crystal; space group; theory; bulk modulus [GPa]
Co2 Mn3 Si1; Fd-3m, cubic; r2SCAN meta-GGA; 147
B2 Fe3 Mn1; Fdd2, orthorhombic; r2SCAN meta-GGA; 197
Cd1 In1 Ir1; Pmmm, orthorhombic; r2SCAN+rVV10; 125
Pt1 Se1; R-3m, rhombohedral; DFT-LDA; 79